Simulation summary

compound & space group & case & theory & remark & result \\
\hline
Ca₅Ag & C2/m & - & r²SCAN+SOC & - & D(E) averaged from about 0.4 eV below to about 0.4 eV above E_F 1.006 states/eV per atom \\
ZrNi₂Si₂ & I4/mmm & Al_{Ni} center, 1 in 10 & vdW-DF2 & - & D(E) averaged from about 0.4 eV below to about 0.4 eV above E_F 0.475 states/eV per atom \\
La₃Au₈Al₃ & P1̄ & neutral V_{La} center (8-fold site), 28-atom cell & r²SCAN+rVV10+SOC & - & D(E) averaged from about 0.4 eV below to about 0.4 eV above E_F 0.464 states/eV per atom \\
Zr5Sn3Si & P63/mcm & As substituting for Si, 1 in 4 & vdW-DF3-opt1 & - & D(E) averaged from about 0.4 eV below to about 0.4 eV above E_F 0.588 states/eV per atom \\
Li₃LaAu₄ & C2/m & - & DFT-r2SCAN & - & D(E) averaged from about 0.4 eV below to about 0.4 eV above E_F 0.361 states/eV per atom \\
Ta₃Si₅C₈ & Pm & B_{Si} center (site 3 of 5), 1 in 10 & r²SCAN+SOC & - & D(E) averaged from about 0.4 eV below to about 0.4 eV above E_F 0.317 states/eV per atom \\
TaVW₄Mo₂ & P4̄m2 & - & AM05 & - & D(E) averaged from about 0.4 eV below to about 0.4 eV above E_F 0.460 states/eV per atom \\
Co₂AlSi₂ & P3̄m1 & Na_{Si} center, 16.7% Na & DFT-HSE06 & - & D(E) averaged from about 0.4 eV below to about 0.4 eV above E_F 0.362 states/eV per atom \\
Sc₂GeN & R3̄m & neutral Ge_{N} center, 28-atom cell & DFT-r2SCAN & - & D(E) averaged from about 0.4 eV below to about 0.4 eV above E_F 0.281 states/eV per atom \\
Y2RhAl8 & P4/mmm & Zn substituting for Al (site 3 of 3), 3.12% Zn & DFT-PBEsol & - & D(E) averaged from about 0.4 eV below to about 0.4 eV above E_F 0.296 states/eV per atom \\
LaPd & Pnma & Zr_{La} center, 25% Zr & TM & - & D(E) averaged from about 0.4 eV below to about 0.4 eV above E_F 0.805 states/eV per atom \\
Ba3Ga2 & P4/mbm & - & DFT-r2SCAN & - & D(E) averaged from about 0.4 eV below to about 0.4 eV above E_F 1.122 states/eV per atom \\
Ca₂CoPtN & P4/mmm & neutral V_{N} center, 30-atom cell & r²SCAN+rVV10 & doubtful: the cells may be in different spin or electronic states, so their differences needn't come from the stated change & D(E) averaged from about 0.4 eV below to about 0.4 eV above E_F 0.474 states/eV per atom \\
NbSn₂S₆ & - & Sb_{Sn} center in a sheet, 1 in 8 & DFT-PBEsol & - & D(E) averaged from about 0.4 eV below to about 0.4 eV above E_F 0.206 states/eV per atom \\
MnFe₂Co₃Ni₆ & P2/m & neutral Fe_{Co} center (next to 4 Co, 2 Fe, 2 Mn and 4 Ni), 24-atom cell & DFT (LDA) & - & D(E) averaged from about 0.4 eV below to about 0.4 eV above E_F 1.190 states/eV per atom; spin polarization around the Fermi energy -2.23 %; cell spin magnetic moment 29.97 μ_B; max. atomic spin moment m_s 2.614 μ_B \\
W3VS6Se2 & Imm2 & As substituting for S (next to 3 W), 1 in 12 & mBEEF & - & D(E) averaged from about 0.4 eV below to about 0.4 eV above E_F 0.451 states/eV per atom \\